Calculated properties

formula; symmetry; case; method; volume [Å³/atom]
La2Al2S; C2/m; -; r2SCAN; 25.8
In2AlGaSe4; C2; -; LDA; 25.4
Ta2NbSi; Ama2; biaxial ε_∥ = +1%, (010) plane; OFR2; 16.5
MgCd2Hg2Te5; Imm2; -; PBEsol; 34.1
ordered InP0.2As0.8; Imm2; -; r2SCAN; 27.9
RhIrNi2Al4; Pmm2; -; MS-B86bl; 12.7
Be2CuAlTe4; I-42m; -; PBEsol; 24.4
AuCuIn4; I422; -; r2SCAN; 20.9
PbAg2Se2; I4/mmm; -; PET-OMat-S (machine-learned potential); 23.7
CsLaIn2I6; R3; -; PBEsol; 48.2
V2B; I4/mcm; -; r2SCAN; 10.4
B2PAs; P-4m2; at 8 GPa; PBEsol; 12.0